Simulation summary

| Crystal | Space group | System | Functional | Remark | Result |
|---|---|---|---|---|---|
| one O atom on free-standing graphene with a four-atom hole (one C and its three neighbours) | - | - | RPBE-D3(0) on r²SCAN+rVV10 geometries | barely checked against measurements; a lower site may be missing | binding energy (at its deepest site, against the free atom, positive if bound) 6.73 eV; energy relative to ½ O2 (at its deepest site) -3.85 eV; energy relative to an adatom on the pristine sheet (at its deepest site) -4.91 eV |
| wurtzite Zn0.67Mg0.33O(0001) film sandwiched between Ir-terminated IrAl(001) electrodes under short-circuit conditions | - | 8 cation layers, cation-ordered alloy with the minority species in zigzag chains, CsCl-structured IrAl strained into lattice match with the film, sharp-interface monodomain model | LDA on r²SCAN+rVV10 geometries | the same calculation in r2SCAN+rVV10 missed its lab check; the electrode is strained by up to 6.2%; a band edge is near the Fermi level in r2SCAN+rVV10, so carriers may spill into the film; includes any change in the interface's bonding | change in the electron barrier on polarization switching (pointing away from the electrode minus toward it) -0.73 eV |
| Pd2Si | P-62m, no. 189 | vacancy-assisted Cu migration, on the Pd sublattice, in a pair with one Pd vacancy | r2SCAN | - | Bader charge of Cu (in the lowest state) 0.08 e; magnetic moment of Cu (in the lowest state) 0 μB; relaxation volume (in the lowest state) -5.1 Å³; shortest Cu-Si distance (in the lowest state) 2.42 Å; shortest Cu-Pd distance (in the lowest state) 2.70 Å |
| gas-phase dissociative ionization e⁻ + P(OH)(OiPr)2 → P(OH)(OiPr) + OiPr⁺ (rearranged) + 2 e⁻ | - | - | B2GP-PLYP-D3(BJ)//ωB97X-D3(BJ) | not checked against measurements | thermochemical threshold energy at 0 K 9.62 eV |